Computed values

calcium tin oxide Ca₂Sn₃O₈ (C2/m) by HSE06 hybrid DFT → formation energy -2.2 eV/atom
NaAsTe₂ (C2) by r2SCAN+rVV10 → formation energy -0.4 eV/atom
sodium hexachlorostannate (Na₂SnCl₆) (Pnnm) by HSE06 hybrid DFT → formation energy -1.5 eV/atom
lanthanum nickel phosphide LaNi₄P₃ (P4/mmm) by r2SCAN meta-GGA → formation energy -0.8 eV/atom
bismuth indium tantalum oxide Bi₃InTa₄O₁₆ (P2) by HSE06 hybrid DFT → formation energy -2.3 eV/atom
MnFeSi2 (P21) by r2SCAN meta-GGA → formation energy -0.3 eV/atom
Ca2BiO2(AsO4) (Cmc21) by r2SCAN meta-GGA → formation energy -2.3 eV/atom
chalcopyrite lithium indium telluride (I4̄2d) by r2SCAN+rVV10 → formation energy -0.7 eV/atom